rev-vdW-DF2 gives the band of the Si-O stretch of OH bonded to Si (mixed with the motion of the slab's own bonds; bend of OH bonded to Si; the lower in wavenumber of 2 such; one mode per cell) at the reacting site after the step O-H* + SiH3(NiPr2) → O-SiH3* + HNiPr2 on amorphous SiO2 with a surface OH density of 4.1 nm⁻² (A_cell = 1.5 nm²) (remark: one small patch, and a learned potential made the glass; the product may have lower forms) a mean length of the bonds involved in the stretch of 1.647 Å.

rev-vdW-DF2 predicts that the band of the Ge-H stretch of GeH2 bonded to two Si (the higher in wavenumber of 2 such; one mode per cell) at the reacting site before the step Cl* + H* → HCl(g) (with one atom from each of two neighbouring top atoms that aren't dimerised (SiH-Cl and GeH-H); each site atom also has an outer H) on otherwise H-passivated Si(001)-(2×1) surface (A_cell = 2.4 nm²) has a mean length of the bonds involved in the stretch of 1.539 Å.